Calculated properties

## interstitial H in amorphous In-Si-Zn oxide (In:Si:Zn = 3:1:2), mean over sites
r2SCAN results
remark: a learned potential made the glass; not checked against measurements; in r2SCAN it would probably ionise first at some sites
ΔE‡ of the lowest-barrier H hop among metals, defect charge -1: 0.87 eV

## uncovered (10-10) surface of hexagonal wurtzite-type ZnO, ordered monolayer of the phosphonic acid C11H26NO3P (R-PO(OH)2 → RPO3H* + H*, R = 11-aminoundecyl, H* on a surface anion)
optB88-vdW on rev-vdW-DF2 geometries results
remark: not checked against measurements; a small difference, which magnifies errors; at one density or more, a proton has passed between the heads, so the equation gives their average form
differential reaction energy per molecule from 2.98 to 3.98 molecules/nm² (negative = favorable): -3.7 eV

## hydroxylated monoclinic HfO2(-111), with 2.3 terminal OH and 2.3 bridging OH per nm², Br atom (in Br3Si; bonded to Si) of reacted SiBr4 (split into Br3Si (on Hf and O) and Br (on Hf)), coverage 0.76 per nm²
PBEsol ΔSCF on r2SCAN+rVV10 geometries results
remark: not checked against measurements; other products may be lower
Br 3d5/2 XPS chemical shift referenced to the Br atom bonded to Si in the free SiBr4 molecule: -2.60 eV

## non-crystalline In–Ga–Zn oxide with [In]:[Ga]:[Zn] = 1:2:1, O atom (bonded to 1 In, 1 Ga and 1 Zn; 2.47 Å from the defect) at an O vacancy holding two H (charge 0; as two H on metals; the missing O was bonded to 2 Ga and 1 Zn; nearest metals Zn at 1.7 Å, Ga at 1.9 Å, Ga at 2.1 Å, Ga at 3.1 Å and Zn at 3.3 Å)
LAK on r2SCAN geometries results
remark: such values missed their lab check; a learned potential made the glass
¹⁷O quadrupole coupling constant (C_Q): 5.12 MHz